When a surface O atom (bonded to H and Hf, and to Ti of the adsorbate; accepting an H bond from O; 1.7 Å below the adsorbate-free surface's top heavy atom) beside the adsorbed product of the step O-H* + Ti(OiPr)4 → O-Ti(OiPr)3* + iPrOH on amorphous HfO2 with 6.7 OH per nm² (coverage 0.84 per nm²) is calculated with HSE06 ΔSCF on r2SCAN+rVV10 geometries (remark: its lab check passed, but had no case like this; one small patch, and a learned potential made the glass; the product may have lower forms), the EB(O 1s) (adsorbate-free surface E_vac = 0, calibrated to one experimental line) is 536.32 eV and the binding energy offset of the oxygen 1s photoemission peak from the substrate's own peak is 1.97 eV.